Calculated properties

rev-vdW-DF2 gives the band of the antisymmetric Hf-O stretch of O bonded to two Hf (mixed with the skeletal bend at Hf bonded to seven O; one mode per cell) at the reacting site after the step O-H* + Hf(OMe)4 → O-Hf(OMe)3* + MeOH on hydroxylated m-HfO2(-111) with 2.3 terminal and 2.3 bridging OH groups per nm² (cell covering 1.3 square nanometres) (remark: not checked against measurements; the product may have lower forms) an integrated IR absorption intensity per cell, polarised along the surface normal of 90 km/mol.

scalar-relativistic r2SCAN gives an isolated pair of neutral He and Re atoms (lowest electronic state found) a ΔE from the lowest to the next-lowest electronic configuration found at R = 0.4 Å of 0.16 eV, a ΔE from the lowest to the next-lowest electronic configuration found at R = 0.45 Å of 0.09 eV, a ΔE from the lowest to the next-lowest electronic configuration found at R = 0.5 Å of 0.10 eV, a ΔE from the lowest to the next-lowest electronic configuration found at R = 0.6 Å of 0.44 eV, a ΔE from the lowest to the next-lowest electronic configuration found at R = 0.7 Å of 0.47 eV and a ΔE from the lowest to the next-lowest electronic configuration found at R = 0.8 Å of 0.32 eV.

DFT (r2SCAN) gives an O atom (bonded to 3 In; 3.85 Å from the defect) at interstitial H (charge -1; as H on metal; nearest metals Zn at 1.6 Å, In at 2.0 Å, In at 3.3 Å, Ga at 3.4 Å and In at 3.6 Å) in amorphous In-Ga-Zn-O (In:Ga:Zn = 2:2:1) (remark: such values missed their lab check; a learned potential made the glass; usually not the lowest form at this charge; includes a lasting rearrangement of the glass) an oxygen-17 quadrupolar coupling C_Q of 4.48 MHz and an EFG asymmetry parameter η of 0.04.

scalar-relativistic r2SCAN predicts that the Se + Zr system (two neutral atoms in free space) (lowest-energy spin-unrestricted solution found) has a ⟨S²⟩ at 0.7 Å of 0.00, a ⟨S²⟩ at 0.8 Å of 0.00, a ⟨S²⟩ at 0.9 Å of 0.00, a ⟨S²⟩ at 1 Å of 0.00, a ⟨S²⟩ at 1.1 Å of 2.00 and a ⟨S²⟩ at 1.2 Å of 6.01.

RPBE//PBE0-D3(BJ) predicts that the gas-phase reaction Al(N(CH3)2)2(dmap) → Al(CH3NCH2CH(CH3)O)(N(CH3)2)2 + CH3 (dmap: 1-dimethylamino-2-propoxide) (remark: not checked against measurements) has a molar enthalpy of reaction at 298 K of 215.1 kJ mol⁻¹.

RPBE-D3//r2SCAN+rVV10 gives CF2 adsorption on clean Ia-3 Y2O3(111) (coverage 0.52 per nm², reacted: split into CO (with O from the surface, on Y) and 2 × F (on Y), 2 C-F bonds opened) (remark: not checked against measurements; other products may be lower) a reaction energy for chemisorption from the gas, with reaction at the surface (negative = exothermic) of -5.40 eV.

TASK gives H-decorated O vacancy near the interface of amorphous Al2O3 on amorphous InGaZn4O7 (depth in a-Al2O3 = 0.7 Å, relative to interface 1) (remark: one site in one model; shallow levels aren't counted; the passivant doesn't stay bonded at the defect; includes a wider rearrangement of the stack; its depth differs with its charge) a q(EF = E_VBM), a-InGaZn4O7 of 3 e and a q at EF = E_CBM of amorphous InGaZn4O7 of 1 e.

a collision-limit estimate on r2SCAN-D4//PBE0-D3(BJ) predicts that the gas-phase reaction SbMe2I → SbMe2 + I (remark: not checked against measurements) has an upper bound on log10(k∞/s⁻¹) at 200 °C of -9.1, an upper bound on log10(k∞/s⁻¹) at 300 °C of -4.7 and an upper bound on log10(k∞/s⁻¹) at 400 °C of -1.6.

rev-vdW-DF2 predicts that the reaction CH2CHCHC* → CHCHCHC* + H* on Ni(111) has a d(C–H) at the transition state for the bond being cleaved of 1.64 Å, an imaginary frequency of the transition state (magnitude, rigid slab) of 939 1/cm, a q_Bader(ads) at the TS of -0.76 e and a ZPE difference between transition state and initial state of -0.16 eV.

DFT (PBEsol) predicts that Ir2CaB2 [Fddd, #70] (crystal structure from r²SCAN, cell edges a, b, c in order of increasing length) has a G/A (ballistic) across (001) of 0.134 ×10¹⁵ S/m², a G/A (ballistic) across (100) of 0.162 ×10¹⁵ S/m², a G/A (ballistic) across (010) of 0.241 ×10¹⁵ S/m², a G/A (ballistic) across (110) of 0.190 ×10¹⁵ S/m², a G/A (ballistic) across (101) of 0.172 ×10¹⁵ S/m² and a G/A (ballistic) across (011) of 0.210 ×10¹⁵ S/m².

transition-state theory on RPBE//r2SCAN+rVV10 gives the reaction H* + H* → H2(g) (recombinative desorption) at neighbouring atoms of two dimers in one row (Ge-H and Ge-H) on strained Si0.75Ge0.25(001)-(2×1):H, lattice-matched in plane to Si (strain −1.0%) (cell cross-section 2.36 nm² parallel to the surface) (remark: r2SCAN+rVV10 missed its lab check on barriers; one random arrangement of the alloy) a decadic logarithm of the kinetic constant for passing over the barrier, k in s⁻¹, at 400 °C of 4.1, a decadic logarithm of the kinetic constant for passing over the barrier, k in s⁻¹, at 600 °C of 6.5, a decadic logarithm of the kinetic constant for passing over the barrier, k in s⁻¹, at 800 °C of 8.1 and a decadic logarithm of the kinetic constant for passing over the barrier, k in s⁻¹, at 1000 °C of 9.1.

harmonic transition-state theory on optB88-vdW//rev-vdW-DF2 gives the surface reaction CH3CC* → CH2CC* + H* on the Si-terminated IrSi(011) surface (axes b < a < c) (remark: the same calculation in rev-vdW-DF2 missed its lab check on barriers) a log10(kf/s⁻¹) at 200 °C of 2.3, a log10(kf/s⁻¹) at 300 °C of 4.1, a log10(kf/s⁻¹) at 400 °C of 5.4 and a log10(k_rev/s⁻¹) at 300 °C, per site at unit coverages of 8.2.